Computed values

Task: estimate the the study of a defect in HSE06 (with r2SCAN's lattice and size correction) result for Sc-site Zr in wolframite-type scandium orthotantalate in P2/c.
Answer: dopant donor level below the CBM (HSE06) 0.51 eV, defect acceptor ionization energy EA − EV calculated with HSE06 5.52 eV and deepest defect level from the nearest band edge (HSE06) 0.51 eV

Q: What does the study of a defect in HSE06 (on r2SCAN's structures) give for Zn-site In in zinc orthoarsenite in Pbam?
A: The dopant donor level below the CBM (HSE06) is 1.77 eV, the defect acceptor ionization energy EA − EV calculated with HSE06 is 3.04 eV and the deepest defect level from the nearest band edge (HSE06) is 1.77 eV.